Computed values

r2SCAN run on Ca3Au8 [Im-3m] finished: length of lattice vector a = 9.949 Å, ρ = 11.44 g cm⁻³, mean distance to the closest neighbouring atom = 2.848 Å
PBEsol run on Cd7HgS8 [Cm] finished: harmonic mean of the directional hole effective masses = 0.270 m_e
optB86b-vdW run on W2MoSi6 [C222], +1.6% uniaxial strain along [100] finished: calculated bandgap = 0.00 eV
PBE+D3(BJ) run on ordered W₀.₇₅Mo₀.₂₅S₂ [P6̄m2, #187], +4.5% biaxial strain in the (0001) plane, other dimensions held finished: E(ε) − E(0) = 59.21 meV atom⁻¹, average of the two in-plane principal stresses (tension taken as positive) = 11.36 GPa